Calculated properties

At the transition-state theory on HSE06-D3(BJ)//r²SCAN+rVV10 level, the reaction [C8H11O2Si]* + Mo(CO)6 → [C8H11O2Si]Mo(CO)5* + CO at a full inhibitor layer of trimethoxy(phenyl)silane (bound by SiPh(OMe)3 + H* → SiC8H11O2* + CH4O; 2.1 per nm²), less one molecule per cell, on amorphous SiO2 with 4.1 OH/nm² (supercell area 1.45 nm², p_gas = 10 Pa) (remark: not checked against measurements; one patch of a glass that a learned potential made; the reference layer relaxed to a lower form; the slab has a lower form; with estimated vibrations) shows a log10 of the net rate per site in s⁻¹, ignoring competing reactions (150 °C) of -12.3, a log10 of the net rate per site in s⁻¹, ignoring competing reactions (250 °C) of -10.0 and a log10 of the net rate per site in s⁻¹, ignoring competing reactions (350 °C) of -8.4.